Compound; Space group; Case; Functional; Remark; Result; measured
VNb3C2N2; P3m1; -; DFT (r2SCAN); -; enthalpy of formation -0.77 eV/atom; -
CaAgCuSi2; I-4m2; -; DFT (LDA); -; bulk modulus B0 102 GPa; -
Sr2LuBiO6; Fm-3m; -; hybrid DFT (HSE06); doubtful; mh* (harmonic average over directions) 0.712 mₑ; -
Cu2GeS3; Imm2; ε = +2.4% along [001], all other strain components zero; r2SCAN+rVV10; -; "DOS within ~0.2 eV of EF 0.061 states/eV per atom; strain energy 3.605 meV/atom; uniaxial tensile stress (negative in compression) 2.630 GPa"; -
MoAg; P2_1/m; -; DFT (LDA); -; DOS within ~0.2 eV of EF 0.556 states/eV per atom; -
CsCl-type MnPd; -; biaxial ε∥ = +2%, (110) plane; hybrid DFT (HSE06); not the ground state; calculated energy gap 0.00 eV; unstrained MnPd (P4/mmm): band gap = 0 eV (metallic, no gap)
Ra2ZrSnO6; Fm-3m; biaxial ε∥ = -1%, (001) plane; HSE06+BSE; -; n at 589 nm including e–h interaction 2.186; -
MgCdHgCuO4; Cm; -; hybrid DFT (HSE06); doubtful: it includes the strain energy of another functional's geometry; enthalpy of formation -1.06 eV/atom; -
BaO3; Aea2; P = 7.5 GPa; DFT (r2SCAN); -; "a-axis length 5.503 Å; cell length b 7.220 Å; c 6.033 Å; ρ_calc 5.135 g/cm^3; mean distance to the closest neighbouring atom 1.733 Å; shortest Ba–neighbor distance in the first coordination shell 2.627 Å"; -
Al3PSb2; Imm2; biaxial ε∥ = +3%, (001) plane; DFT (r2SCAN); -; calculated minimum direct band gap 1.272 eV; -
Y3AgGa2; P4/mmm; constrained to the Sc3AgGa2 lattice; DFT-PBEsol; without LO-TO splitting; highest Γ-point phonon frequency 211 cm-1; -
B2 RuAl; Pm-3m; biaxial ε∥ = -0.5%, (110) plane; rSCAN; -; "DOS within ~0.2 eV of EF 0.757 states/eV per atom; mean Fermi velocity ⟨vF⟩ 5.803 10⁵ m/s"; -